Calculated properties

Q: What does r²SCAN give for O vacancy with added S near the amorphous SiO2/amorphous InGaZnO4 interface (d_int = 1.3 Å (in a-InGaZnO4, from interface #1)) (remark: one site in one model; a metastable level in HSE06; the glass itself may hold the carrier; the passivant doesn't stay bonded at the defect; includes a wider rearrangement of the stack; an unsure charge correction; the same calculation in HSE06 missed its lab check)?
A: The (+5/+4) charge transition level above the a-InGaZnO4 VBM is 0.89 eV.

Task: estimate the TASK result for near-interfacial O_i defect in an a-Al2O3/a-InGaZnO4 stack (d = 0.5 Å into a-InGaZnO4 (interface 2), coordination 1 O + 1 Zn for charge +2 and 1 Al + 2 In + 1 Zn for charge -2) (remark: one site in one model; a metastable level in HSE06; the glass itself may hold the carrier; the same calculation in HSE06 missed its lab check).
Answer: (+1/0) charge transition level above the a-InGaZnO4 VBM 0.58 eV